amorphous SiO₂ film surface with an areal OH density of 4.1/nm², reaction O-H* + SiH3Me → O-SiH2Me* + H2 (SiH3Me = methylsilane), 1.45 nm² supercell by ωB97M-V//r2SCAN+rVV10 (remark: not checked against measurements; one patch of a glass that a learned potential made; the slab has a lower form) => E(adsorbed products) − E(separated reactants) -1.18 eV, reaction energy from the separated reactants to the separated products -1.13 eV, E_des of the gaseous product 0.05 eV
N(CH₃)₃ transfer from adsorbed AlH₂(N(CH₃)₃) to the Mo(110) surface (leaving adsorbed AlH₂) by optB88-vdW//rev-vdW-DF2 (remark: this method puts whole depositions too far uphill) => reaction energy with each species adsorbed separately 0.42 eV
W(110) with a terrace Cl coverage of 0.9 nm⁻², etch step *W + *Cl → WCl(g) (the W is an adatom, and takes Cl from the terrace), 1.13 nm² surface cell by RPBE//r2SCAN+rVV10 (remark: not checked against measurements; the open-shell product is less sure) => energy change of reaction through to fully separated products 6.06 eV, desorption energy of the volatile product 5.86 eV, desorption energy of the gaseous product from its lowest adsorbed form found 6.35 eV
bare Ru(0001), reaction [C2H5O]* + HfCl4 → Cl* + [C2H5O]HfCl3 at a full inhibitor layer of ethanol (bound by EtOH → C2H5O* + ½ H2; 5.7 per nm²), 1.57 nm² cell by rev-vdW-DF2//r2SCAN+rVV10 (remark: not checked against measurements; the separated products may be too high) => reaction energy from the separated reactants to the separated products -0.10 eV
reaction (EtCp)* → cyclo[C(CHCH3)CHCHCHCH]* + H* on Al/Ni-terminated NiAl(110) by RPBE//rev-vdW-DF2 (remark: not checked against measurements) => reaction energy with each species adsorbed separately 0.45 eV
amorphous HfO₂ film surface with an areal OH density of 6.7/nm², reaction [C4H9O3P]H* + Hf(NEtMe)4 → [C4H9O3P]Hf(NEtMe)3* + HNEtMe (Hf(NEtMe)4 = tetrakis(ethylmethylamido)hafnium) at a full inhibitor layer of butylphosphonic acid (bound by BuPO3H2 + OH* → PC4H10O3* + H2O; 3.3 per nm²), less one molecule per cell,, 1.19 nm² supercell by ωB97M-V//r2SCAN+rVV10 (remark: not checked against measurements; one patch of a glass that a learned potential made; other bonds change too) => E(adsorbed products) − E(separated reactants) -1.39 eV
surface reaction HCl(ads) → Cl(ads) + H(ads) on Si-terminated Mo₃Si(110) by r2SCAN+rVV10//rev-vdW-DF2 (remark: not checked against measurements) => reaction energy with each species adsorbed separately -0.90 eV
bond-breaking step HCOOH* → HCOO* + hydrogen adatom on rhodium (111) with a preadsorbed CH₃C density of 4.0 nm⁻², surface cell area 1.01 nm² by optB88-vdW//rev-vdW-DF2 (remark: not checked against measurements) => reaction energy with each species adsorbed separately -0.64 eV